Calculated properties

HSE06+D3 run on WCl₃Br (space group C2/m, #12), 1.5 GPa finished: theoretical smallest direct gap = 1.315 eV
HSE06 hybrid DFT run on Li₈SnPbO₈ (space group Amm2, #38) finished: theoretical smallest direct gap = 3.579 eV, hole mass (harmonic mean over directions) = 1.593 m_e
DD-r²SCANH+SOC run on CI₂OS (space group P2₁/c, #14) finished: theoretical smallest direct gap = 2.958 eV
HSE06 hybrid DFT run on Ag₂SnSiTe₄ (space group P1, #1), +4.5% axial strain along [010] at fixed cross-section finished: theoretical smallest direct gap = 0.819 eV
HSE06 hybrid DFT run on SnGeSi₄N₈ (space group I4̄, #82) finished: theoretical smallest direct gap = 4.465 eV, shear modulus (Hill average) = 125.2 GPa, Young's modulus (Hill average) = 320.0 GPa, elastic constant C11 = 360.8 GPa, elastic constant C12 = 186.5 GPa, elastic constant C13 = 191.9 GPa
GLLB-SC run on CFN (space group Imm2, #44) finished: theoretical smallest direct gap = 10.30 eV
DD-RSH-CAM run on C6Cl2N4S2 (space group P21/c), at 4 GPa finished: theoretical smallest direct gap = 2.557 eV
HSE06+D3 run on CdBi₂S₄ (space group R3̄m, #166), ε_[11̄00] = +1.5%, uniaxial finished: theoretical smallest direct gap = 1.651 eV, energy relative to the unstrained cell = 1.186 meV/atom, uniaxial stress, positive in tension = 1.129 GPa